Calculated properties

| formula | case | functional | remark | result |
|---|---|---|---|---|
| HfCl4/α-Al2O3(0001) (clean surface) | coverage 0.73 per nm², intact | r2SCAN+rVV10 | at best metastable, as a reacted form is lower in r2SCAN+rVV10 | deformation energy of the surface 2.79 eV; adsorbate distortion energy 4.33 eV; E_int between the deformed adsorbate and surface -11.49 eV; ΔEc,nl on adsorption (nonlocal dispersion term) -0.63 eV; change in zero-point energy upon adsorption 0.05 eV; largest harmonic wavenumber of the adsorbed species 369 1/cm |
| zinc-blende-type GaN alloyed with Sc at a cation fraction of 20.8% | stress-free, one quasi-random Ga38Sc10N48 cell | DFT-LDA | not checked against measurements | E − Ewz 38.1 meV per formula unit |